BaPo in P63/mmc by r2SCAN+rVV10 -> compression modulus 29 GPa
BaPbLuTaO6 in R3, #146 by r²SCAN -> compression modulus 112 GPa
LuHfN2 in I41/amd, #141 by GGA-PBEsol -> compression modulus 238 GPa
ScZrGeTe in R3m, #160 by r²SCAN -> compression modulus 83 GPa
NiPtAl2Si2 in P-4m2 by r²SCAN -> compression modulus 159 GPa
AuPo2Te3 in Cmcm by DFT-LDA -> compression modulus 56 GPa
LaHfTaO6 in Pna21, #33 by r²SCAN -> compression modulus 171 GPa
Li2PtSi in F-43m by r²SCAN -> compression modulus 110 GPa
kappa-Al2O3 by r²SCAN -> compression modulus 223 GPa; vs experimental value: Al2O3 (phase not stated): bulk modulus 250.5 GPa (isothermal, ultrasonic)
ZnAlGe5P3 in Imm2, #44 by r²SCAN -> compression modulus 78 GPa
Pd3Se2 in R32, #155 by r²SCAN -> compression modulus 98 GPa
Sc3B4O in P-6m2, #187 by r²SCAN -> compression modulus 190 GPa
YSiS3 in R-3, #148 by r²SCAN -> compression modulus 23 GPa
LiPtSbS2 in Pca21, #29 by r2SCAN+rVV10 -> compression modulus 76 GPa
MgThV2O8 in P21, #4 by r2SCAN+U -> compression modulus 84 GPa
Mo3Te2Se4 in C2/c, #15 by r2SCAN+rVV10 -> compression modulus 44 GPa